First-principles data

1. a-SiO₂ with an OH site density of 4.1 sites/nm², tetrakis(ethylmethylamido)hafnium adsorbed on a full inhibitor layer of trimethoxy(propyl)silane (bound by Si(nPr)(OMe)3 + H* → SiC5H13O2* + CH4O; 2.8 per nm²), less one molecule per cell,, 1.45 nm² cell: ωB97M-V//r2SCAN+rVV10 (remark: not checked against measurements; crowded by its periodic images; one patch of a glass that a learned potential made; the slab has a lower form) energy change on adsorption of the intact molecule (negative if bound) -1.35 eV